Computed values

| Compound | System | Method | Remark | Activation barrier (from the start of the path) [eV] | Reverse barrier (from the adsorbed products) [eV] | Overall barrier (largest rise from any state to a later one, desorption included) [eV] |
|---|---|---|---|---|---|---|
| OH-covered a-SiO$_2$ with 4.1 OH sites per nm² | reaction O-H* + O-Y(OH)2* → (O)2Y(OH)* + H2O (condensation; following O-H* + YCp3 → O-Y(C5H5)2* + CpH and then O-Y(C5H5)2* + H2O → O-Y(C5H5)(OH)* + CpH and then O-Y(C5H5)(OH)* + H2O → O-Y(OH)2* + CpH; the grafted Y is bonded to two O and one OH of the surface), A$_{cell}$ = 1.45 nm² | r2SCAN+rVV10 | not checked against measurements; a surface group had already gained or lost an atom, unlike in the equation; may be largely strain; one patch of a glass that a learned potential made; the starting fragment isn't quite the equation's | 0.12 | 0.25 | 0.98 |